PdPtSb2 (palladium platinum antimonide) (P-3m1, #164) by DFT-r2SCAN → phonon-limited resistivity at 300 K 19.0 μΩ cm